At the SevenNet-l3i5 (machine-learned potential) level, Mo2NbGe2 [P4/mbm] shows a wavenumber of the lowest-lying optical phonon at the Brillouin zone centre (negative if imaginary) of 34.99 cm⁻¹. At the PBEsol level, Ag2NiO2Se2Sr2 [I4/mmm, No. 139] shows a ΔHf of -1.30 eV per atom. At the PBEsol level, Cu2La3Sn4 [C2/m, No. 12] shows a ΔHf of -0.66 eV per atom. At the SCAN level, CdK2Sn [Cmcm, No. 63] (remark: doubtful: it includes the strain energy of another functional's geometry) shows a ΔHf of -0.29 eV per atom. According to optB86b-vdW, Na2NbO4Tl [I-42m, No. 121] has a harmonic mean of the directional hole effective masses of 2.708 m0. At the r2SCAN level, OS3Sb3 [P63/m, No. 176] shows a volume per atom of 24.4 Å³/atom. At the r2SCAN level, C8HfMo2TaZr4 [C2/m, No. 12] (+1% (001) biaxial strain) shows a volume per atom of 12.1 Å³/atom. At the HSE06+D3(BJ) level, SiH4 [C2/c] (at 2 GPa) shows a calculated lowest direct band-gap energy E_dir of 7.087 eV.